We ran HSE06@PBE on the (11-20) surface of InAl2P3 (P3m1) (6.0 Å film) and found that its ionization energy is 6.01 eV.
When a (112̄0)-oriented NaSSbSe surface (R3m) (6.1 Å film) is calculated with HSE06@PBE, the ionization energy is 5.15 eV.
We ran DFT (PBEsol) on a (112̄0)-oriented CuPt-ordered GaInP₂ surface (R3m) (4.0 Å film) and found that its ionization energy is 5.51 eV.
When a nanosheet of GaInSSe (R3m) (4 layers) is calculated with PBE+D3(BJ) (remark: doubtful), the ionization energy is 6.13 eV.